Computed values

compound; symmetry; functional; result
orthorhombic CaLaPtAg; Amm2; DFT-r2SCAN; "imaginary part of the interband dielectric function at 0.5 eV 72; imaginary part of the interband dielectric function at 0.75 eV 38; imaginary part of the interband dielectric function at 1 eV 27; imaginary part of the interband dielectric function at 1.25 eV 20; imaginary part of the interband dielectric function at 1.5 eV 15; imaginary part of the interband dielectric function at 2 eV 11"
ScCo4Al3; P4/mmm; DFT-r2SCAN; Fermi-level density of states 0.18 per eV per atom